Calculated properties

reaction Ni(acac)2* → Ni(CH3C(O)CC(CH3)O)(acac)* + H* on Al/Ni-terminated NiAl(110) precovered with 3.0 C2H5 per nm², 1.64 nm² cell, acac: acetylacetonate | rev-vdW-DF2 | carbon-hydrogen distance in the activated complex (bond being broken): 1.58 Å | magnitude of the TS imaginary frequency with the slab atoms held fixed: 861 cm^-1 | total net Bader charge of the adsorbed species in the TS geometry: -1.46 e | ZPE correction to the forward barrier: -0.13 eV
Langmuir–Hinshelwood step cyclo[CCCH₂CHCCHCHCH](a) + O(a) → cyclo[CCCHCHCCHCHCH](a) + OH(a) over Rh(100) | rev-vdW-DF2 | carbon-hydrogen distance in the activated complex (bond being broken): 1.41 Å | d(H–O) at the transition state for the incipient bond: 1.21 Å | magnitude of the TS imaginary frequency with the slab atoms held fixed: 1391 cm^-1 | total net Bader charge of the adsorbed species in the TS geometry: -1.10 e | ZPE correction to the forward barrier: -0.15 eV
reaction cyclo[CH2CH2CHCHCH]* → CpH* + H* on Si-terminated ZrSi2(021) (axes c < a < b) | rev-vdW-DF2 | carbon-hydrogen distance in the activated complex (bond being broken): 1.76 Å | magnitude of the TS imaginary frequency with the slab atoms held fixed: 624 cm^-1 | total net Bader charge of the adsorbed species in the TS geometry: -0.80 e | ZPE correction to the forward barrier: -0.19 eV
CH₃CH₂I* → CH₂CH₂I* + H* on Ru(0001) already carrying 9.8 × 10¹⁴ O adatoms/cm², periodic surface cell of 1.02 square nanometres | rev-vdW-DF2 (remark: the barrier may be too high, as the path starts above the reactants' lowest state) | carbon-hydrogen distance in the activated complex (bond being broken): 1.59 Å | magnitude of the TS imaginary frequency with the slab atoms held fixed: 882 cm^-1 | total net Bader charge of the adsorbed species in the TS geometry: 0.15 e | ZPE correction to the forward barrier: -0.15 eV
CH₂CCHCCH₂* → CH₂CCHCCH* + H* step on the (001) face of Al/Cu-terminated η2-CuAl, indexed with b < c < a | rev-vdW-DF2 | carbon-hydrogen distance in the activated complex (bond being broken): 1.80 Å | magnitude of the TS imaginary frequency with the slab atoms held fixed: 904 cm^-1 | total net Bader charge of the adsorbed species in the TS geometry: -2.95 e | ZPE correction to the forward barrier: -0.21 eV
CH₃CHCH* → CH₃CCH* + H* on the Ni/Si-terminated NiSi(010) surface (lattice parameters b < a < c) | rev-vdW-DF2 | carbon-hydrogen distance in the activated complex (bond being broken): 1.54 Å | magnitude of the TS imaginary frequency with the slab atoms held fixed: 1015 cm^-1 | total net Bader charge of the adsorbed species in the TS geometry: -1.58 e | ZPE correction to the forward barrier: -0.15 eV
reaction Ir(C2H4)2(acac)* → Ir(CH3C(O)CC(CH3)O)(C2H4)2* + H* on Ir(211) precovered with 4.4 Al per nm², 1.82 nm² cell, acac: acetylacetonate | rev-vdW-DF2 (remark: the barrier may be far too high, as the path may not begin at the reactant's lowest pose) | carbon-hydrogen distance in the activated complex (bond being broken): 1.38 Å | magnitude of the TS imaginary frequency with the slab atoms held fixed: 1026 cm^-1 | total net Bader charge of the adsorbed species in the TS geometry: -1.64 e | ZPE correction to the forward barrier: -0.16 eV